| Compound | Case | Functional | Result |
|---|---|---|---|
| gas-phase protolysis Sc(Me-amd)Cp2 + HCl → ScCp2Cl + HMe-amd | HMe-amd: N,N'-dimethylacetamidine, Me-amd: N,N'-dimethylacetamidinate | ωB97X-D3(BJ) | length of the new scandium–chlorine bond in the first reaction product 2.37 angstrom; Mayer's bond order for the new scandium-chlorine bond in the first-listed product 1.00; q_Hirshfeld(Sc) in product 1 0.44 e; new H–N bond length in the second product 1.00 angstrom; Mayer bond order of the second product's new hydrogen–nitrogen bond 0.97 |
| ScCl3 + Ga(CH3)3 → Sc(CH3)Cl2 + Ga(CH3)2Cl (gas-phase ligand exchange) | - | ωB97X-D3(BJ) | d(Sc-Cl) for the reacting bond of reactant 1 2.27 angstrom; Mayer bond order in reactant 1 of the Sc–Cl bond involved in the reaction 1.09; Hirshfeld partial charge on the Sc atom of the first reactant 0.70 e; separation between the Ga and C atoms of the second reactant's reacting bond 1.97 angstrom; second-reactant Mayer bond order for the Ga–C bond that undergoes reaction 1.03; Hirshfeld charge on Ga in the second reactant 0.52 e |